| Formula | System | Method | Remark | Result |
|---|---|---|---|---|
| clean β-Si3N4(0001) slab | surface N atom (bonded to 2 Si, and to Hf of the adsorbate; 0.3 Å below the adsorbate-free surface's top heavy atom) beside the adsorbed product of the step Hf(NEtMe)4 → Hf(NEtMe)3* + NEtMe*, θ = 0.67 nm⁻² | PBEsol ΔSCF on r2SCAN+rVV10 geometries | its lab check passed, but had no case like this; the surface is metastable, as it has a lower form; the product may have lower forms | N 1s XPS peak position on a binding-energy scale zeroed at the adsorbate-free surface's vacuum level and calibrated with one measured line 403.10 eV; ΔBE(N 1s) vs. the substrate peak 0.28 eV |
| SiO2 (amorphous, dried, strained and exposed Si, free OH: 1.4/nm²) | N atom (in C6H16NSi; bonded to 2 C and Si) of reacted SiH3(NiPr2) (split into C6H16NSi (on O) and H (on Si)), θ = 0.69 nm⁻² | r2SCAN ΔSCF on r2SCAN+rVV10 geometries | its lab check passed, but had no case like this; one small patch, and a learned potential made the glass; the surface is metastable, as it has a lower form; other products may be lower | N 1s XPS peak position on a binding-energy scale zeroed at the adsorbate-free surface's vacuum level and calibrated with one measured line 403.53 eV |